DFT results

formula, system, functional, remark, result
bare W(110), "reaction Si(nPr)(OMe)3 → C6H15O3Si* + H* (by C-H scission; Si(nPr)(OMe)3 = trimethoxy(propyl)silane), 1.13 nm² cell, gas at 10 Pa", transition-state theory on rev-vdW-DF2//r²SCAN+rVV10, this method missed its lab check on sticking probabilities; other bonds change too; with estimated vibrations, "lg(k_rev/s⁻¹), T = 250 °C 0.0"
clean (0001) surface of ruthenium, "reaction RuO4 → RuO3* + O* at a full inhibitor layer of ethanethiol (bound by EtSH → C2H5S* + ½ H2; 6.3 per nm²), 1.57 nm² cell, gas at 10 Pa", transition-state theory on r²SCAN+rVV10, "not checked against measurements; each molecule is taken to wait as the bound ion; from a constrained structure, not a true saddle; the inhibitors move aside, over an unknown barrier; the rate leaves out the wait in a deeper state, so may be far too fast; the top may be a constrained point on the way into the layer; with estimated vibrations", "lg(k_rev/s⁻¹), T = 250 °C -10.5; log10 of the reaction probability at 250 °C -0.5"